SiGe (F-43m) with P replacing 3.7% of the Si atoms (8.7×10²⁰ cm⁻³), ordered alloy, periodic array of neutral dopants, at the undoped r2SCAN lattice, site symmetry -43m
functional: r2SCAN
remark: not checked against measurements
avg. NN bond length at the P atom: 2.422 Å
displacement of the P atom from its ideal lattice site: 0.00 Å
mean nearest-neighbour distance at the substitution site in the pristine host: 2.402 Å